Relaxed structures from a DFT study of these cases:
- C on O's site with added H near the interface of amorphous Al2O3 on amorphous InGaZnO4
- C on O's site near the interface of amorphous Al2O3 on amorphous InGaZnO4

They can include metastable forms and reference structures, such as a clean host or a free molecule. Learned potentials proposed many of the starting structures, and made any amorphous part.

A periodic cell (Al52CGa20HIn20O157Zn20, charge +7), relaxed in r2SCAN:
271
Lattice="11 0 0 0 11 0 0 0 25.6374" pbc="T T T"
Ga 8.297 3.725 0.298
O 7.528 9.466 0.313
O 0.239 9.91 0.281
In 2.552 3.946 0.471
Zn 6.903 0.251 0.685
Zn 3.476 0.646 0.69
O 5.72 7.223 0.85
Ga 5.671 5.264 1.024
In 10.904 6.134 1.043
In 3.509 7.449 1.109
In 9.384 9.074 1.074
O 5.761 3.188 1.192
O 8.982 5.279 1.152
O 1.354 7.694 1.236
O 3.825 5.342 1.413
O 9.078 2.626 1.598
Zn 10.972 2.876 1.625
O 3.219 10.024 1.708
O 0.404 0.958 1.781
O 3.004 2.252 1.787
Zn 1.397 9.633 1.866
O 0.944 4.482 2.125
O 5.804 0.274 2.457
O 8.769 10.558 2.526
Ga 5.672 2.114 2.599
O 9.774 7.512 2.57
O 6.422 5.459 2.779
Zn 8.539 5.834 2.955
Ga 10.34 0.287 3.09
O 4.135 7.804 3.067
Zn 8.769 2.887 3.428
In 4.197 9.964 3.48
Ga 2.758 2.118 3.566
O 0.408 9.717 3.606
Ga 1.583 4.919 3.744
In 6.1 7.378 3.704
O 7.071 2.179 3.844
Zn 4.93 4.7 3.813
O 4.543 2.683 4.006
Ga 10.834 7.934 4.02
In 7.344 10.979 4.123
O 1.105 6.617 4.247
O 9.449 4.422 4.402
O 10.049 1.472 4.471
O 5.954 9.406 4.534
O 2.905 0.572 4.57
O 1.553 3.161 4.593
O 3.221 5.122 4.603
Zn 3.08 7.118 4.642
O 7.932 6.884 4.693
Zn 1.588 10.178 5.096
O 3.057 8.975 5.249
O 6.153 4.363 5.397
Ga 5.875 2.53 5.495
Zn 10.717 3.262 5.466
O 5.07 6.939 5.524
O 8.685 10.057 5.483
In 8.129 5.026 5.885
O 10.598 8.079 5.888
O 6.721 0.997 6.001
In 9.846 0.505 6.394
In 8.45 8.186 6.353
In 4.83 8.77 6.395
Zn 3.11 0.996 6.516
In 2.646 3.938 6.456
O 4.418 2.586 6.806
Zn 5.406 5.537 6.776
Zn 0.064 6.332 6.843
O 0.76 10.607 6.809
O 0.636 4.537 6.869
O 9.916 2.489 7.12
O 9.058 6.357 7.305
O 4.398 10.704 7.289
O 3.603 5.352 7.54
O 6.739 8.755 7.52
Ga 0.445 8.917 7.459
O 7.458 4.097 7.632
In 6.64 10.859 7.7
O 2.033 2.214 7.75
O 1.414 7.455 7.89
O 8.624 0.384 8.144
H 3.158 7.894 8.293
O 4.039 8.321 8.434
In 8.19 2.448 8.531
In 0.201 3.316 8.631
O 9.985 9.099 8.589
Ga 4.562 2.291 8.662
O 5.979 6.016 8.664
O 6.24 1.615 8.93
Zn 8.097 5.49 8.899
Ga 4.025 10.139 9.03
Ga 4.347 5.355 9.192
Zn 1.829 1.099 9.412
Zn 1.565 6.597 9.631
In 6.151 7.872 9.611
O 3.739 0.897 9.672
O 2.092 9.938 9.672
O 9.272 3.896 9.827
O 5.72 9.93 9.837
O 0.065 1.482 9.86
O 4.144 3.63 9.86
In 9.744 10.931 9.882
Ga 9.656 7.995 10.044
O 8.069 7.098 10.13
O 1.221 4.416 10.177
O 3.334 6.356 10.316
O 10.763 6.618 10.258
O 8.212 1.17 10.649
Zn 6.393 0.56 10.729
C 2.097 9.453 10.874
Ga 2.695 3.779 11.085
O 1.741 8.304 11.152
O 9.814 9.393 11.24
In 10.512 5.096 11.521
O 5.769 6.896 11.502
O 2.195 2.059 11.641
Zn 3.695 0.897 11.746
In 8.665 2.788 11.733
O 2.533 10.194 11.894
Ga 4.089 6.431 12.008
Zn 7.571 6.613 12.126
O 5.431 1.203 12.235
O 10.565 3.222 12.457
O 3.425 4.729 12.462
O 8.329 4.786 12.464
Ga 0.679 1.709 12.65
O 10.57 0.332 13.071
Ga 9.959 9.389 13.096
O 8.361 8.055 13.171
O 3.588 7.566 13.317
Ga 2.266 8.809 13.265
O 0.159 5.573 13.51
O 0.506 8.394 13.589
O 8.039 2.06 13.666
Ga 6.197 1.732 13.793
O 6.079 3.644 13.881
Zn 4.238 4.142 14.055
Al 7.8 4.183 14.12
O 1.043 2.495 14.267
Al 10.99 3.968 14.271
O 6.511 10.395 14.314
Ga 7.272 8.763 14.441
Al 0.454 6.923 14.621
O 9.37 9.833 14.809
In 9.407 0.931 14.943
O 3.015 9.352 14.899
O 9.355 3.818 15.003
O 7.455 5.695 15.043
Al 3.758 7.588 15.226
O 4.192 5.771 15.31
O 2.009 6.786 15.4
O 5.748 7.724 15.364
O 5.431 1.515 15.497
O 3.229 3.462 15.675
O 10.192 7.218 15.82
Al 6.248 0.007 15.934
O 0.81 4.318 15.905
Al 5.853 5.847 15.899
Al 1.406 2.523 16.046
Al 2.486 5.142 16.02
Al 2.134 10.364 15.984
O 2.319 1.038 16.246
Al 8.602 6.487 16.2
O 8.081 8.29 16.307
Al 9.874 8.97 16.321
O 7.912 0.345 16.429
O 0.535 9.726 16.392
O 10.553 1.927 16.455
Al 4.674 2.797 16.503
Al 9.621 3.483 16.804
O 5.757 4.193 16.756
O 5.489 9.792 16.927
Al 6.452 8.247 17.073
O 8.868 5.112 17.281
O 3.872 7.722 17.267
O 7.983 2.82 17.397
O 6.688 6.427 17.448
Al 7.207 4.365 17.748
O 2.75 10.181 17.69
O 2.491 5.274 17.779
Al 7.889 1.18 17.97
O 4.285 2.022 17.996
O 1.556 2.634 17.999
Al 4.187 9.303 17.982
Al 0.954 9.619 18.149
Al 2.645 1.141 18.201
Al 2.715 6.901 18.378
O 10.109 9.132 18.415
O 10.324 3.513 18.516
O 1.34 7.98 18.567
O 6.434 0.55 18.719
Al 10.91 1.817 18.738
Al 1.179 4.341 18.657
O 0.913 0.249 18.83
O 6.736 8.522 18.812
O 9.359 0.849 18.854
O 0.116 5.752 18.881
Al 9.454 5.062 19.254
Al 7.205 6.808 19.277
O 8.951 6.871 19.316
Al 10.695 7.427 19.291
O 7.437 4.799 19.431
Al 5.095 1.553 19.555
O 4.527 9.355 19.723
Al 9.444 10.293 19.685
O 3.333 0.905 19.908
Al 6.353 9.991 19.903
O 3.447 6.759 19.965
O 1.915 4.252 20.332
O 0.493 1.929 20.467
O 5.963 2.837 20.51
O 5.931 6.426 20.45
O 7.98 10.209 20.574
Al 0.984 0.201 20.759
Al 4.822 7.785 20.829
Al 6.121 4.651 20.878
O 2.081 9.761 20.868
O 5.54 0.383 20.953
O 9.753 4.735 20.968
O 0.094 7.495 21.008
Al 3.75 10.512 21.015
Al 2.939 5.502 21.102
O 10.476 10.313 21.058
Al 1.319 3.031 21.496
O 6.176 8.823 21.53
O 4.366 4.625 21.719
Al 1.651 8.175 21.811
Al 6.58 1.685 21.877
Al 0.031 5.802 21.856
O 3.589 8.197 22.088
O 1.792 6.286 22.181
Al 7.577 9.643 22.212
O 8.248 2.35 22.276
Al 8.855 4.196 22.419
O 7.172 4.87 22.365
O 2.685 2.461 22.526
O 0.972 0.47 22.554
O 0.419 3.984 22.636
O 3.84 10.93 22.815
Al 10.596 10.232 22.882
Al 4.123 3.383 22.96
O 9.055 9.088 23.022
O 6.978 0.125 23.087
O 9.762 5.943 23.129
O 5.587 2.409 23.179
Al 2.438 0.863 23.336
O 0.76 8.863 23.305
Al 4.116 7.916 23.722
Al 6.575 5.769 23.768
O 5.013 6.453 23.841
Al 9.249 7.469 23.784
Al 5.322 10.826 23.799
Al 8.666 1.69 23.887
O 9.983 0.525 24.214
O 9.305 3.532 24.235
Al 0.09 3.919 24.325
O 7.566 7.175 24.269
O 5.329 9.129 24.328
O 4.038 3.472 24.73
O 2.796 8.073 24.858
O 2.105 0.544 24.993
Al 5.691 2.62 25.049
Al 1.018 8.423 25.04
O 6.696 4.599 25.147
O 7.48 1.951 25.217
O 1.003 5.153 25.178
O 10.251 7.672 25.25
O 5.164 0.809 25.297
Al 6.513 8.206 25.273
O 0.588 2.587 25.377
Al 0.402 0.742 25.513

A periodic cell (Al52CGa20HIn20O157Zn20, charge +7), relaxed in r2SCAN:
271
Lattice="11 0 0 0 11 0 0 0 25.6374" pbc="T T T"
Ga 8.275 3.719 0.288
O 7.526 9.453 0.296
O 0.238 9.889 0.284
In 2.55 3.92 0.474
Zn 6.901 0.235 0.675
Zn 3.485 0.576 0.702
O 5.637 7.199 0.73
Ga 5.659 5.276 1.003
In 10.894 6.111 1.042
O 8.964 5.273 1.126
In 3.495 7.439 1.138
In 9.379 9.057 1.068
O 5.781 3.195 1.175
O 1.342 7.671 1.238
O 3.817 5.312 1.435
O 9.073 2.617 1.571
Zn 10.964 2.852 1.615
O 3.233 9.963 1.745
O 0.4 0.938 1.78
O 2.999 2.206 1.757
Zn 1.397 9.611 1.871
O 0.941 4.451 2.114
O 5.795 0.244 2.418
O 8.771 10.542 2.507
Ga 5.679 2.081 2.553
O 9.757 7.491 2.55
O 6.413 5.531 2.75
Zn 8.485 5.853 2.914
Ga 10.338 0.263 3.09
O 4.139 7.745 3.108
Zn 8.772 2.875 3.406
Ga 2.777 2.079 3.541
In 4.206 9.9 3.54
O 0.4 9.69 3.598
Zn 4.921 4.69 3.745
Ga 1.579 4.89 3.731
O 7.082 2.137 3.789
O 4.552 2.674 3.94
In 6.081 7.371 3.866
Ga 10.807 7.902 4.01
In 7.325 10.93 4.096
O 1.087 6.585 4.228
O 9.492 4.399 4.369
O 2.919 0.524 4.545
O 10.052 1.473 4.45
O 1.577 3.118 4.581
O 3.222 5.105 4.576
O 5.954 9.387 4.554
O 7.956 6.86 4.712
Zn 3.048 7.088 4.653
Zn 1.575 10.154 5.092
O 6.207 4.348 5.293
O 3.029 8.927 5.316
Ga 5.904 2.519 5.423
Zn 10.738 3.241 5.449
O 8.677 10.033 5.465
O 5.056 6.889 5.648
In 8.187 5.008 5.85
O 10.556 8.05 5.853
O 6.762 1.004 5.971
In 9.776 0.528 6.362
In 2.698 3.901 6.407
In 8.434 8.174 6.382
Zn 3.204 0.908 6.469
O 4.43 2.556 6.672
In 4.576 8.541 6.726
Zn 5.527 5.403 6.802
O 0.701 10.649 6.762
O 0.696 4.476 6.868
Zn 0.085 6.294 6.878
O 9.886 2.517 7.116
O 9.091 6.319 7.312
O 4.387 10.617 7.35
Ga 0.376 8.949 7.378
O 3.686 5.282 7.506
O 6.705 8.696 7.503
O 7.392 4.138 7.576
In 6.602 10.815 7.633
O 1.362 7.504 7.788
O 2.323 2.138 7.915
O 8.561 0.42 8.106
In 8.067 2.471 8.484
O 9.9 9.114 8.504
Ga 4.329 2.221 8.592
In 0.147 3.335 8.644
O 6.089 1.644 8.827
O 6.012 5.992 8.758
O 4.11 8.323 8.846
Zn 8.092 5.51 8.893
Ga 4.377 5.287 9.162
Ga 4.214 10.111 9.166
Zn 1.789 1.056 9.511
Zn 1.829 7.052 9.555
In 6.189 7.915 9.607
O 3.72 0.749 9.817
O 9.254 4.016 9.788
O 5.998 10.036 9.824
In 9.676 10.986 9.821
O 0.007 1.537 9.856
O 4.149 3.568 9.871
O 1.708 10.021 9.88
Ga 9.726 8.026 9.998
O 1.165 4.353 10.17
O 8.137 7.13 10.151
O 10.995 6.806 10.306
O 3.283 6.106 10.371
O 8.177 1.357 10.533
Zn 6.344 0.756 10.665
Ga 2.689 3.862 11.037
C 2.021 9.566 11.005
O 9.906 9.466 11.171
O 2.079 8.331 11.275
In 10.628 5.182 11.433
O 2.178 2.131 11.63
O 5.804 7.028 11.593
In 8.661 2.926 11.672
Zn 3.664 0.985 11.827
Ga 4.192 6.312 11.95
Zn 7.656 6.7 12.119
O 2.359 10.338 12.057
O 5.42 1.225 12.266
O 10.554 3.299 12.436
O 3.418 4.732 12.518
O 8.3 4.858 12.473
Ga 0.65 1.766 12.598
Ga 10.066 9.468 13.021
O 10.538 0.388 13.067
O 8.521 8.134 13.125
H 4.649 8.172 13.223
O 3.828 7.644 13.299
Ga 2.301 8.84 13.307
O 0.142 5.614 13.496
O 8.028 2.094 13.604
O 0.549 8.422 13.588
Ga 6.195 1.823 13.781
O 6.064 3.711 13.905
Zn 4.2 4.119 14.104
Al 7.794 4.249 14.108
O 0.999 2.505 14.25
Al 10.964 3.996 14.232
O 6.469 10.333 14.305
Ga 7.655 9.009 14.449
Al 0.414 6.947 14.618
O 9.417 9.868 14.81
In 9.394 1.017 14.908
O 3.048 9.308 14.944
O 9.337 3.818 14.987
O 7.441 5.737 15.046
O 2.002 6.801 15.346
O 4.133 5.74 15.36
O 5.407 1.532 15.468
Al 3.74 7.568 15.457
O 5.614 7.666 15.494
O 3.193 3.442 15.7
O 10.165 7.242 15.836
Al 6.195 0.007 15.902
O 0.779 4.329 15.886
Al 5.827 5.854 15.903
Al 1.387 2.521 16.026
Al 2.443 5.134 16.024
Al 2.151 10.359 16.003
O 2.306 1.034 16.23
Al 8.555 6.512 16.241
O 8.066 8.349 16.28
O 7.873 0.364 16.372
O 10.545 1.933 16.45
Al 9.9 8.99 16.373
O 0.562 9.708 16.396
Al 4.661 2.802 16.515
Al 9.628 3.501 16.792
O 5.741 4.204 16.775
O 5.436 9.809 16.921
Al 6.426 8.268 17.03
O 8.884 5.112 17.275
O 3.778 7.729 17.347
O 7.983 2.823 17.37
O 6.763 6.43 17.432
Al 7.215 4.369 17.738
O 2.744 10.194 17.711
O 2.443 5.285 17.782
Al 7.868 1.179 17.933
O 4.277 2.012 17.996
O 1.543 2.635 17.99
Al 4.176 9.31 18.024
Al 2.633 1.15 18.21
Al 0.956 9.629 18.167
Al 2.65 6.886 18.449
O 10.084 9.152 18.385
O 10.319 3.516 18.514
O 1.298 7.989 18.599
O 6.428 0.542 18.703
Al 10.891 1.819 18.732
Al 1.151 4.331 18.673
O 0.894 0.259 18.825
O 9.338 0.852 18.825
O 6.7 8.526 18.777
O 0.102 5.757 18.896
Al 9.436 5.063 19.26
Al 7.189 6.819 19.263
O 8.935 6.885 19.313
Al 10.671 7.426 19.315
O 7.444 4.794 19.423
Al 5.093 1.54 19.556
O 4.514 9.344 19.748
Al 9.427 10.308 19.675
O 3.324 0.9 19.911
Al 6.341 9.979 19.904
O 3.416 6.749 20.008
O 1.895 4.246 20.34
O 5.906 6.411 20.415
O 0.472 1.93 20.462
O 5.972 2.822 20.495
O 7.969 10.195 20.562
Al 0.967 0.205 20.76
O 2.054 9.761 20.849
O 5.536 0.369 20.945
Al 6.115 4.637 20.864
Al 4.812 7.767 20.861
O 9.748 4.732 20.967
O 0.08 7.49 21.026
O 10.459 10.315 21.048
Al 3.728 10.499 21.024
Al 2.925 5.479 21.131
Al 1.301 3.021 21.503
O 6.186 8.796 21.515
O 4.356 4.586 21.693
Al 1.641 8.176 21.82
Al 6.584 1.673 21.871
Al 0.022 5.793 21.871
O 3.568 8.239 22.09
O 1.782 6.282 22.199
Al 7.574 9.629 22.207
O 8.249 2.338 22.271
O 7.167 4.86 22.343
Al 8.85 4.19 22.42
O 2.666 2.457 22.532
O 0.96 0.471 22.55
O 0.405 3.98 22.638
O 3.827 10.94 22.808
Al 10.585 10.226 22.883
Al 4.118 3.366 22.954
O 9.053 9.077 23.013
O 6.971 0.112 23.071
O 9.742 5.932 23.128
O 5.579 2.39 23.166
Al 2.424 0.858 23.346
O 0.757 8.867 23.306
Al 6.558 5.77 23.736
O 4.995 6.446 23.692
Al 4.1 7.912 23.721
Al 9.236 7.459 23.783
Al 5.313 10.832 23.787
Al 8.671 1.686 23.887
O 9.978 0.509 24.213
O 9.3 3.519 24.229
O 7.546 7.175 24.245
Al 0.085 3.898 24.33
O 5.317 9.132 24.301
O 4.037 3.471 24.72
O 2.788 8.05 24.864
O 2.106 0.509 24.998
Al 5.685 2.616 25.039
Al 1.013 8.405 25.041
O 6.678 4.603 25.116
O 7.47 1.941 25.2
O 0.998 5.131 25.178
O 10.246 7.657 25.24
Al 6.501 8.215 25.247
O 5.155 0.804 25.288
O 0.59 2.559 25.364
Al 0.403 0.717 25.52

A periodic cell (Al52CGa20HIn20O157Zn20, charge +7), relaxed in r2SCAN:
271
Lattice="11 0 0 0 11 0 0 0 25.6374" pbc="T T T"
Ga 8.308 3.707 0.327
O 0.273 9.898 0.324
O 7.558 9.451 0.353
In 2.582 3.926 0.504
Zn 6.914 0.236 0.65
Zn 3.505 0.584 0.685
O 5.686 7.207 0.791
Ga 5.696 5.273 1.037
In 10.966 6.112 1.059
In 9.422 9.05 1.111
O 5.832 3.155 1.222
O 9.045 5.249 1.156
In 3.542 7.445 1.156
O 1.397 7.684 1.281
O 3.858 5.312 1.481
O 9.107 2.585 1.598
Zn 0.005 2.852 1.648
O 3.046 2.194 1.75
O 3.33 9.922 1.69
O 0.455 0.935 1.82
Zn 1.479 9.638 1.876
O 1.016 4.439 2.143
O 5.925 0.205 2.477
Ga 5.814 2.048 2.615
O 9.875 7.477 2.579
O 8.906 10.471 2.622
O 6.498 5.469 2.756
Zn 8.611 5.822 2.944
O 4.252 7.733 3.139
Ga 10.478 0.211 3.174
Ga 2.897 2.054 3.532
Zn 8.912 2.793 3.452
In 4.334 9.88 3.467
O 0.588 9.683 3.673
Zn 5.01 4.618 3.783
Ga 1.706 4.834 3.761
O 7.207 2.078 3.878
In 6.195 7.278 3.862
O 4.665 2.618 3.979
Ga 10.989 7.883 3.989
O 1.239 6.542 4.233
In 7.49 10.886 4.196
O 9.642 4.331 4.373
O 3.061 0.461 4.494
O 10.172 1.383 4.55
O 1.709 3.066 4.578
O 6.059 9.351 4.595
O 3.333 5.066 4.671
O 8.083 6.823 4.71
Zn 3.176 7.065 4.7
Zn 1.73 10.14 5.221
O 6.304 4.353 5.28
O 3.177 8.906 5.35
Ga 6.175 2.522 5.539
Zn 10.883 3.135 5.467
O 8.84 9.977 5.564
O 5.193 6.796 5.677
In 8.288 4.928 5.811
O 10.768 7.988 5.84
O 7.056 0.997 6.127
Zn 3.653 0.897 6.287
In 8.69 8.082 6.439
In 9.87 0.462 6.534
In 2.883 3.842 6.466
In 4.985 8.667 6.465
O 4.689 2.575 6.716
Zn 0.213 6.158 6.766
O 0.87 4.365 6.873
Zn 5.643 5.349 6.905
O 0.876 10.553 6.988
O 9.972 2.47 7.116
O 9.252 6.143 7.254
O 4.651 10.601 7.342
O 7.43 3.995 7.489
O 6.971 8.637 7.51
Ga 0.508 8.792 7.458
O 2.564 1.996 7.722
O 3.833 5.169 7.791
In 6.846 10.759 7.797
O 1.374 7.285 7.873
O 8.791 0.332 8.387
O 9.931 8.766 8.381
In 8.142 2.393 8.521
O 4.442 8.162 8.481
Ga 4.365 1.991 8.618
Zn 1.654 0.58 8.723
In 0.185 3.334 8.674
Zn 2.976 6.869 8.653
Zn 8.255 5.378 8.843
O 6.149 1.549 8.914
O 6.224 5.812 8.897
Ga 4.345 9.897 9.139
Ga 4.695 5.003 9.461
In 6.49 7.847 9.507
O 9.312 3.896 9.643
O 3.549 0.478 9.683
O 0.271 1.473 9.675
O 6.103 9.966 9.809
O 1.33 9.771 9.92
O 4.264 3.296 10.012
Ga 9.847 7.977 10.01
O 1.412 4.284 10.061
O 8.363 6.929 10.152
In 9.807 0.203 10.341
O 3.587 6.13 10.41
O 3.233 8.854 10.641
Zn 6.442 0.706 10.746
O 8.187 1.541 10.674
C 2.161 9.556 10.818
O 0.27 7.173 10.989
Ga 2.746 3.475 11.065
O 9.549 9.357 11.188
O 5.966 7.437 11.544
In 8.777 3.23 11.627
Zn 3.612 0.681 11.688
Ga 4.199 7.259 11.696
In 0.779 5.292 11.772
H 0.241 7.684 11.83
O 2.223 1.917 11.895
O 2.058 10.143 12.009
Zn 7.747 6.704 12.111
O 5.322 1.12 12.22
O 10.709 3.455 12.407
O 10.323 0.432 12.506
O 2.69 4.605 12.522
O 8.02 4.862 12.548
Ga 0.577 1.745 12.629
Ga 9.774 9.505 13.059
O 3.396 7.587 13.269
O 8.348 8.146 13.288
Ga 2.147 8.908 13.416
O 0.385 8.387 13.48
O 7.869 2.236 13.641
Ga 6.026 1.847 13.722
O 10.988 5.662 13.663
O 5.793 3.735 13.893
Zn 3.966 4.323 13.892
Al 7.589 4.174 14.131
Al 10.795 3.988 14.281
O 6.439 10.408 14.299
O 0.471 2.231 14.412
Ga 7.03 8.729 14.383
Al 0.323 7.02 14.71
O 9.54 10.131 14.787
In 9.275 1.201 14.974
O 2.971 9.397 14.969
O 9.197 3.782 15.059
O 7.353 5.723 15.066
O 4.069 5.816 15.315
Al 3.655 7.612 15.293
O 5.621 7.75 15.342
O 1.904 6.855 15.423
O 5.345 1.558 15.461
O 3.095 3.496 15.626
Al 6.186 0.064 15.897
O 0.71 4.307 15.85
Al 5.746 5.866 15.888
O 10.074 7.346 15.88
Al 2.371 5.157 16.014
Al 1.229 2.53 16.103
Al 2.088 10.427 16.051
Al 8.472 6.58 16.225
O 7.977 8.435 16.229
O 2.231 1.103 16.261
Al 9.786 9.128 16.294
O 7.836 0.435 16.423
Al 4.564 2.853 16.445
O 0.517 9.734 16.419
O 10.433 1.977 16.676
O 5.658 4.253 16.774
Al 9.518 3.555 16.888
O 5.414 9.846 16.904
Al 6.393 8.329 17.068
O 8.793 5.188 17.29
O 3.793 7.776 17.281
O 6.649 6.513 17.414
O 7.888 2.885 17.46
O 2.71 10.257 17.732
Al 7.117 4.434 17.762
O 2.382 5.327 17.769
Al 7.811 1.228 17.992
O 4.231 2.084 17.975
O 1.49 2.704 18.023
Al 4.139 9.358 18.004
Al 2.591 1.224 18.228
Al 0.891 9.67 18.182
Al 2.64 6.941 18.399
O 10.048 9.21 18.436
O 10.253 3.603 18.58
O 1.288 8.043 18.61
O 6.364 0.573 18.725
Al 10.817 1.873 18.725
Al 1.102 4.394 18.707
O 0.846 0.307 18.841
O 6.667 8.579 18.807
O 9.263 0.912 18.91
O 0.058 5.827 18.907
Al 9.39 5.141 19.288
Al 7.146 6.875 19.295
O 8.89 6.949 19.343
Al 10.637 7.497 19.323
O 7.378 4.884 19.435
Al 5.053 1.612 19.55
O 4.475 9.401 19.743
Al 9.394 10.355 19.715
O 3.293 0.979 19.921
Al 6.3 10.038 19.927
O 3.398 6.789 19.973
O 1.872 4.293 20.356
O 0.441 1.98 20.471
O 5.954 2.877 20.506
O 5.878 6.475 20.467
O 7.932 10.227 20.59
Al 0.93 0.256 20.771
Al 4.769 7.828 20.85
Al 6.09 4.695 20.898
O 2.041 9.819 20.882
O 5.497 0.434 20.961
O 9.71 4.799 20.99
O 0.054 7.545 21.04
Al 3.706 10.578 21.02
Al 2.908 5.533 21.123
O 10.431 10.359 21.086
Al 1.288 3.055 21.514
O 6.13 8.862 21.541
O 4.334 4.64 21.72
Al 1.624 8.217 21.829
Al 6.569 1.715 21.88
Al 10.998 5.84 21.876
O 3.545 8.224 22.111
O 1.756 6.318 22.196
Al 7.554 9.65 22.226
O 8.244 2.367 22.29
Al 8.851 4.218 22.445
O 7.16 4.888 22.374
O 0.941 0.523 22.568
O 2.659 2.502 22.56
O 0.373 3.999 22.647
O 3.814 10.96 22.822
Al 10.576 10.257 22.906
Al 4.116 3.409 22.981
O 9.035 9.098 23.041
O 6.959 0.138 23.084
O 5.581 2.434 23.186
O 9.748 5.959 23.165
O 0.755 8.905 23.33
Al 2.414 0.891 23.354
Al 4.109 7.914 23.734
Al 6.572 5.78 23.784
O 5.004 6.449 23.784
Al 9.246 7.486 23.816
Al 5.307 10.834 23.786
Al 8.682 1.705 23.897
O 9.977 0.517 24.25
O 9.308 3.531 24.257
Al 0.098 3.906 24.347
O 7.561 7.185 24.29
O 5.33 9.139 24.329
O 4.062 3.488 24.756
O 2.8 8.054 24.882
O 2.11 0.521 25.007
Al 5.705 2.624 25.064
Al 1.036 8.429 25.055
O 7.489 1.943 25.218
O 6.705 4.602 25.162
O 1.039 5.126 25.19
O 5.178 0.806 25.294
O 10.279 7.668 25.269
Al 6.518 8.227 25.285
O 0.59 2.565 25.39
Al 0.412 0.727 25.547
